Calculated properties

When the S–S complex (S(C)–S(C)) in 4H-carborundum (4H polytype, charge +1, spin 1/2, on the hexagonal site of C and the quasi-cubic site of C, about Cs symmetry, nucleus: C with 4 Si at 1.84 to 1.89 Å, 1.84 Å from the atom with the most spin) is calculated with DD-PBE0 on HSE06 geometries, the isotropic ¹³C hyperfine coupling a is 38.8 MHz, the axial ¹³C hyperfine coupling b (A∥ = a + 2b) is 1.27 MHz and the net spin on the atom (in its Voronoi cell) is 0.031 electrons.
We ran r2SCAN on HSE06 geometries on the Mg–O complex (Mg(C)–O(C)) in diamond (carbon) (charge 0, spin 1, about Cs symmetry, nucleus: C with 4 C at 1.53 to 1.55 Å, 6.13 Å from the atom with the most spin, mean of 2 alike) (remark: the ground state is unsure; in a test radical the isotropic part was over 25% off the all-electron value) and found that its isotropic ¹³C hyperfine coupling a is 13.0 MHz and its axial ¹³C hyperfine coupling b (A∥ = a + 2b) is 2.42 MHz.